At the r2SCAN+rVV10//rev-vdW-DF2 level, the reaction Ir(EtCp)(cod)* → Ir(cod)* + (EtCp)* on Ir(211) precovered with 7.7 NH per nm² (1.82 nm² cell, cod: 1,5-cyclooctadiene) (remark: the same calculation in rev-vdW-DF2 missed its lab check on clean surfaces' barriers; an adsorbed state may be short-lived; the saddle has no imaginary mode on a rigid slab; DFT didn't follow the whole path) shows an activation barrier relative to the adsorbed reactant of 1.18 eV. At the RPBE//rev-vdW-DF2 level, the elementary step *(CH3)3CNH2 → *CH3C(CH2)(CH3)NH2 + *H on Rh(111) in the presence of 1.9 adsorbed MeCp per nm² (periodic surface cell of 1.57 square nanometres) (remark: the reactant is unbound in this method, so this means little) shows an activation barrier relative to the adsorbed reactant of 1.17 eV. At the rev-vdW-DF2 level, the reaction Ru(C2H5)Cp(CO)2* → Ru(C2H5)Cp(CO)* + CO* on Ru(10-11) (remark: this method missed its lab check; the saddle is mainly another motion than the bond's breaking) shows an activation barrier relative to the adsorbed reactant of 0.40 eV. According to rev-vdW-DF2, the reaction N2H4* → 2 NH2* on Mo(110) precovered with 1.1 PhMe per nm² (periodic surface cell of 1.75 square nanometres) (remark: this method missed its lab check on clean surfaces' barriers) has an activation barrier relative to the adsorbed reactant of 0.27 eV and a transition-state energy relative to the separately adsorbed products of 2.97 eV.